| Crystal | Space group | Theory | Remark | Enthalpy of formation [eV/atom] |
|---|---|---|---|---|
| orthorhombic Ta3Rh5 | Cmmm | LAK | doubtful: it includes the strain energy of another functional's geometry | -0.5 |
| orthorhombic InGaAl2P4 | Amm2 | PET-OMat-S (machine-learned potential) | - | -0.5 |